DFT results

## orthorhombic Ga₂AlSb₃ [Pmm2, No. 25], point defect In_Ga (site 2 of 3), 1 of 8 replaced
DFT-HSE06 results
calculated largest E_g near the Fermi energy: 0.977 eV
calculated occupied-unoccupied gap: 0.977 eV

## triclinic BaSr₃Sn₂Te₆ [P1, No. 1]
PET-MAD-S 1.6 (machine-learned potential) results
transverse elastic wave velocity in the polycrystal: 1.937 km s⁻¹
Θ_D (elastic): 191.5 K

## Mn2FeAl3 [P4/mmm], (101) surface, 5.4 Å film
DFT-PBEsol results
magnetic moment: 1.15 μB per atom

## rhombohedral Ti₄VAl₂C₃ [R3m, No. 160], point defect Vac_C⁰ (site 2 of 3), 40-atom simulation cell
DFT-r2SCAN results
average displacement of first-nearest-neighbor atoms away from the defect site: 0.065 angstrom
largest displacement of a host atom: 0.067 angstrom